Task: estimate the transition-state theory on r²SCAN+rVV10 result for bis(ethylcyclopentadienyl)ruthenium adsorbed on a full inhibitor layer of tris(dimethylamino)(methyl)silane (bound by SiMe(NMe2)3 + H* → SiC5H15N2* + C2H7N; 1.4 per nm²), less one molecule per cell, on non-crystalline SiO₂ with 4.1 surface OH groups per square nanometer (slab cell with a surface area of 1.45 nm²) (remark: not checked against measurements; one patch of a glass that a learned potential made; the slab has a lower form; with estimated vibrations).
Answer: activation energy of non-dissociative desorption at 250 °C (Arrhenius) 1.05 eV, base-10 logarithm of the Arrhenius A factor for non-dissociative desorption in s⁻¹ at 250 °C 18.2, log10 of the first-order rate constant for molecular desorption in s⁻¹ at 150 °C 5.8, log10 of the first-order rate constant for molecular desorption in s⁻¹ at 250 °C 8.2 and log10 of the first-order rate constant for molecular desorption in s⁻¹ at 350 °C 9.8

Q: What does HSE06 hybrid DFT give for wurtzite AlN in which Ca replaces 4.17% of the cations and O replaces 4.17% of the anions (stress-free, Al₄₆Ca₂N₄₆O₂ SQS supercell, one configuration) (remark: not checked against measurements)?
A: The a is 3.131 Å and the lattice constant c is 4.987 Å.